First-principles data

At the HSE06-D3(BJ)//r2SCAN+rVV10 level, the etch step *Ga + *OH + HF(g) + H2O(g) → *Ga-F + H2O(g) + H2O(g) (HF turning OH into H2O, with H2O as the proton's relay, with its F going to Ga) on amorphous InGaZnO₄ surface with 6.9 OH nm⁻² (1.16 nm² supercell) (remark: not checked against measurements; one patch of a glass that a learned potential made; the surface is metastable, as it has a lower form) shows a co-adsorption energy of both molecules before reaction (negative if bound) of -1.70 eV, a reaction energy (from the separated reactants to the separated products) of -0.34 eV, a reaction energy (from the separated reactants to the separated products, at the best site found) of -0.36 eV, a reaction energy (from the separated reactants to the adsorbed products, before desorption) of -1.55 eV and a desorption energy of both gaseous products of 1.21 eV. According to a collision-limit estimate on r2SCAN-D4//PBE0-D3(BJ), the gas-phase reaction Zn(nPr)Cl → ZnCl + nPr (remark: not checked against measurements) has a log10 of an upper bound on the high-pressure rate constant in s⁻¹ (200 °C) of -11.4, a log10 of an upper bound on the high-pressure rate constant in s⁻¹ (300 °C) of -6.2 and a log10 of an upper bound on the high-pressure rate constant in s⁻¹ (400 °C) of -2.5. At the r2SCAN+rVV10 level, the reaction Al-N + H2O → Al-OH + H-N of one molecule with one Al-N bond in AlN (amorphous) (lowest-lying among such bonds considered) (remark: this method missed its lab check on reaction energies; a learned potential made the glass; the search is unsure in glasses with a metal; the attacked bond doesn't fully break) shows a reaction energy (from the free gas and the empty glass, negative if favourable) of -2.32 eV. At the DFT (PBEsol) level, the 180° domain boundary on (112̄0) in wurtzite BeO (inversion domain wall, armchair type) (remark: not checked against measurements) shows a wall energy of 255.3 mJ/m², a barrier for the whole wall to move one step of 281.6 mJ/m² and a change in polarization across the wall of 247.4 μC/cm². According to rev-vdW-DF2//r2SCAN+rVV10, the reaction O-H* + SiMe3(NEt2) → O-SiMe3* + HNEt2 (SiMe3(NEt2) = (diethylamino)trimethylsilane) on amorphous Al2O3 with 7.2 OH per nm² (1.11 nm² cell) (remark: not checked against measurements; one patch of a glass that a learned potential made; the slab has a lower form) has a reaction energy (from the separated reactants to the adsorbed products) of -1.35 eV, a reaction energy (from the separated reactants to the separated products) of -1.00 eV and a desorption energy of the gaseous product of 0.35 eV. At the harmonic transition-state theory on optB88-vdW//rev-vdW-DF2 level, the splitting of surface-bound SiI into adsorbed iodine and silicon atoms on Cu(111) (remark: the same calculation in rev-vdW-DF2 missed its lab check on barriers; the saddle is mainly another motion than the bond's breaking) shows a log10 of the forward rate constant in s⁻¹ (200 °C) of 10.4, a log10 of the forward rate constant in s⁻¹ (300 °C) of 10.8, a log10 of the forward rate constant in s⁻¹ (400 °C) of 11.0 and a log10 of the backward rate constant in s⁻¹ (300 °C, per site at unit coverages) of 8.2. According to r2SCAN + spin-orbit coupling, orthorhombic BaCuSn₂ (#63) (r2SCAN-relaxed structure, c < a < b) has a mean Fermi velocity of 6.63 ×10⁵ m/s. According to LAK on r2SCAN geometries, an O atom (bonded to 4 In; 3.50 Å from the defect) at interstitial H (charge -1; as H on metal; nearest metals In at 1.8 Å, In at 2.0 Å, In at 2.5 Å, In at 3.3 Å and In at 3.7 Å) in a-In₂O₃ (remark: such values missed their lab check; a learned potential made the glass; usually not the lowest form at this charge; the sign means little, as η is near 1) has a quadrupole coupling C_Q of ¹⁷O of 1.80 MHz.